DFT (LDA) run on a 3-layer stack of MoS2 in AbA BcB CaC stacking, sites lettered from the bottom, anions in capitals, in an applied vertical field D/ε0, positive upward, atoms held fixed (remark: not checked against measurements) finished: calculated band-gap energy at -2 V/nm = 0.946 eV, calculated band-gap energy at -1 V/nm = 0.956 eV, calculated band-gap energy at -0.4 V/nm = 0.947 eV, calculated band-gap energy at 0 V/nm = 0.936 eV, calculated band-gap energy at 0.4 V/nm = 0.920 eV, calculated band-gap energy at 1 V/nm = 0.888 eV